PBEsol on rescaled r2SCAN geometries gives a free-standing [100] NW (diameter 1.2 nm) of TaP [I4_1md] (24 atoms per repeat, as Ta12P12, in a competing spin state with moments of up to 0.12 μB that sum to 0.07 μB) (remark: functionals differ widely on its moments) a total energy per 24-atom cell referenced to the spin configuration whose moments reach 0.17 μB and add up to 0.09 μB of 0.025 eV.